DFT results

When ZrV5W2 [I4/mmm] is calculated with PET-MAD-S 1.6 (machine-learned potential) (remark: without LO-TO splitting), the highest-frequency Γ mode without LO–TO splitting is 284 cm⁻¹. We ran r2SCAN meta-GGA on the Sr-Au-Zn compound SrAu$_2$Zn [R$\bar{3}$m, rhombohedral] (remark: without LO-TO splitting) and found that its highest-frequency Γ mode without LO–TO splitting is 164 cm⁻¹. We ran DFT (PBEsol) on the Sc-Pt-Zn compound ScPt$_2$Zn$_3$ [P6/mmm, hexagonal] (+1% (0001) biaxial strain, out-of-plane dimension fixed) (remark: without LO-TO splitting) and found that its highest-frequency Γ mode without LO–TO splitting is 284 cm⁻¹. When Ga$_3$AlSb$_4$ (gallium aluminum antimonide) [P$\bar{4}$m2, tetragonal] is calculated with DFT (PBEsol) (remark: without LO-TO splitting), the highest-frequency Γ mode without LO–TO splitting is 328 cm⁻¹. When NbVO$_5$ (niobium vanadium oxide) [Pmn2$_1$, orthorhombic] ((001) plane strained biaxially by +1.6%) is calculated with DFT (PBEsol) (remark: without LO-TO splitting), the highest-frequency Γ mode without LO–TO splitting is 973 cm⁻¹. When MgSnO$_3$ (magnesium tin oxide) [P2$_1$/m, monoclinic] (uniaxial strain ε = -2.4% along [010]) is calculated with HSE06 hybrid DFT (remark: without LO-TO splitting), the highest-frequency Γ mode without LO–TO splitting is 736 cm⁻¹. We ran DFT (PBEsol) on Li$_2$CdI$_4$ (lithium cadmium iodide) [P$\bar{4}$2m, tetragonal] (+2.4% (001) biaxial strain, out-of-plane dimension fixed) (remark: without LO-TO splitting) and found that its highest-frequency Γ mode without LO–TO splitting is 291 cm⁻¹. We ran HISS+SOC on the V-Ru-Zn compound VRu$_2$Zn [Fm$\bar{3}$m, cubic] (under 10 GPa pressure) (remark: without LO-TO splitting) and found that its highest-frequency Γ mode without LO–TO splitting is 267 cm⁻¹. When InGa$_5$As$_6$ (indium gallium arsenide) [P31m, trigonal] (uniaxial strain ε = -1.5% along [11$\bar{2}$0]) is calculated with HSE06 hybrid DFT (remark: without LO-TO splitting), the highest-frequency Γ mode without LO–TO splitting is 276 cm⁻¹. When CaY4Se7 [Cm] is calculated with r2SCAN meta-GGA (remark: without LO-TO splitting), the highest-frequency Γ mode without LO–TO splitting is 237 cm⁻¹. When MnGaO3 [P63/mmc] (on the lattice of NiGaO3) is calculated with DFT (PBEsol) (remark: without LO-TO splitting), the highest-frequency Γ mode without LO–TO splitting is 724 cm⁻¹. When YIn$_2$GaO$_6$ (yttrium indium gallium oxide) [P$\bar{6}$m2, hexagonal] is calculated with DFT (PBEsol) (remark: without LO-TO splitting), the highest-frequency Γ mode without LO–TO splitting is 679 cm⁻¹. When CuIn2AsSe2 [I-4m2] is calculated with BEEF-vdW (remark: without LO-TO splitting), the highest-frequency Γ mode without LO–TO splitting is 207 cm⁻¹. When C15 TiCo2 [Fd-3m] is calculated with HSE06 hybrid DFT (remark: without LO-TO splitting), the highest-frequency Γ mode without LO–TO splitting is 388 cm⁻¹. We ran vdW-DF-C09 on Mg$_2$ZnCdSe$_4$ (magnesium zinc cadmium selenide) [I$\bar{4}$, tetragonal] (remark: without LO-TO splitting) and found that its highest-frequency Γ mode without LO–TO splitting is 310 cm⁻¹. We ran r2SCAN meta-GGA on Pb2SnMgSe4 [Pm] (remark: without LO-TO splitting) and found that its highest-frequency Γ mode without LO–TO splitting is 293 cm⁻¹.